Simulation summary

compound & space group & case & theory & remark & result \\
\hline
GaN & - & N vacancy, charge-state-specific ground-state geometry & DD-r²SCAN & not checked against measurements & lowest principal value of the elastic dipole (positive if it expands the crystal) (charge +1, Fermi level at the valence band top) -2.8 eV; middle principal value of the elastic dipole (positive if it expands the crystal) (charge +1, Fermi level at the valence band top) -0.5 eV; highest principal value of the elastic dipole (positive if it expands the crystal) (charge +1, Fermi level at the valence band top) -0.5 eV \\
3C-SiC & F$\bar{4}$3m & Rh incorporated on the Si sublattice, charge-state-specific ground-state geometry & DD-r²SCAN & the spin is unsure; not checked against measurements & lowest principal value of the elastic dipole (positive if it expands the crystal) (charge -1, Fermi level at the valence band top) 5.0 eV; middle principal value of the elastic dipole (positive if it expands the crystal) (charge -1, Fermi level at the valence band top) 11.2 eV; highest principal value of the elastic dipole (positive if it expands the crystal) (charge -1, Fermi level at the valence band top) 11.2 eV \\
diamond (C) & - & N interstitial, charge-state-specific ground-state geometry & r2SCAN & - & lowest principal value of the elastic dipole (positive if it expands the crystal) (charge +1, Fermi level at the valence band top) 8.4 eV; middle principal value of the elastic dipole (positive if it expands the crystal) (charge +1, Fermi level at the valence band top) 19.9 eV; highest principal value of the elastic dipole (positive if it expands the crystal) (charge +1, Fermi level at the valence band top) 56.5 eV \\
c-BN & - & H interstitial, charge-state-specific ground-state geometry & DD-r²SCAN & not checked against measurements & lowest principal value of the elastic dipole (positive if it expands the crystal) (charge 0) 4.3 eV; middle principal value of the elastic dipole (positive if it expands the crystal) (charge 0) 4.3 eV; highest principal value of the elastic dipole (positive if it expands the crystal) (charge 0) 30.7 eV \\